Computed values

We ran r²SCAN on Ta at the Σ11 (113)[1-10] symmetric tilt grain boundary in fcc Cu (substituting for Cu, 1.18 solute atoms per nm²) and found that its smallest distance between an tantalum atom and any copper atom is 2.59 angstrom, its Bader charge of the Ta solute is 1.20 e and its increase in normal expansion over the pure, solute-free grain boundary is 0.08 angstrom.